First-principles data

1. F substituting for one Si atom in the top layer of Si/Ti-terminated TiSi(210), axes b < c < a, F relaxes off the site: r2SCAN+rVV10 on rescaled rev-vdW-DF2 geometries (remark: the same calculation in rev-vdW-DF2 missed its lab check on pure metals) ΔE for host + HF(g) → host with F replacing one Si + ½ H<sub>2</sub>(g) + Si(s) -0.23 eV, seg. energy (ref. like site at depth 5.0 Å, negative favors this site) -1.61 eV
2. production of CF<sub>3</sub>⁻ plus CH<sub>3</sub>CF<sub>2</sub> by dissociative attachment of a free electron to vapor-phase CF<sub>3</sub>CF<sub>2</sub>CH<sub>3</sub>, parent molecule: 1,1,1,2,2-pentafluoropropane: B2GP-PLYP-D3(BJ)//ωB97X-D3(BJ) (remark: not checked against measurements) thermodynamic energy threshold E<sub>thr</sub> at 0 K 2.31 eV
3. monoclinic (P21/c) Hf0.5Zr0.5O2 with Ge on 6.25% of the cation sites, clamped to the polar phase's (001) plane at -1% biaxial strain, in its own lowest orientation, one quasi-random Hf15Zr15Ge2O64 cell: DFT-PBEsol (remark: not checked against measurements) calculated E<sub>g</sub> (counting any defect levels) 3.41 eV
4. gaseous ReO3H⁻, doublet, anion of: hydridotrioxorhenium: ωB97X-D3(BJ) maximum bond angle θ(O-Re-O) 124 degrees
5. pristine monoclinic HfO<sub>2</sub>(-111), Cl atom (bonded to Ti) of intact adsorbed TiCl4, adsorbed at a surface density of 0.76 × 10¹⁴ per cm²: r2SCAN ΔSCF on r2SCAN+rVV10 geometries (remark: its lab check passed, but had no case like this) E<sub>B</sub>(Cl 2p3/2) (adsorbate-free surface E<sub>vac</sub> = 0, calibrated to one experimental line) 204.34 eV
6. tetragonal (P42/nmc) HfO2 with Sc on 6.25% of the cation sites and W on 3.12% of the cation sites, stress-free, one quasi-random Hf29Sc2WO64 cell: r2SCAN+rVV10 (remark: not checked against measurements) tr(ε<sub>∞</sub>)/3 4.81
7. bare ruthenium(0001), reaction Mo(MeCp)(CO)2(NO) → Mo(MeCp)(CO)2* + NO* (Mo(MeCp)(CO)2(NO) = dicarbonyl(methylcyclopentadienyl)(nitrosyl)molybdenum), 1.01 nm² supercell: optB88-vdW//r2SCAN+rVV10 (remark: not checked against measurements) reaction energy with the products still adsorbed, referenced to the separated reactants -3.64 eV
8. (11-20) 180° domain wall in wurtzite Al<sub>0.750</sub>Y<sub>0.250</sub>N, (11-20) armchair IDB, one 240-site random-alloy cell: LDA on r2SCAN+rVV10 geometries (remark: not checked against measurements; the path didn't fully converge) average domain wall migration barrier per unit area for a one-step advance of a flat wall 172 mJ/m²